DFT results

Ga vacancy with added 2 H near the interface of pseudomorphic Al0.25Ga0.75N on GaN(0001), 4.2 Å into the Al0.25Ga0.75N from interface 1, the Ga face, (0001), of GaN against Al0.25Ga0.75N by HSE06 hybrid DFT (remark: one site in one model; the defect moves or rebonds away from this site; a broken-symmetry spin state; not checked against measurements) -> binding energy (positive if bound) relative to 2 separate atoms of interstitial H 5.0 Å into the Al0.25Ga0.75N (Fermi level at the VBM of GaN) 1.76 eV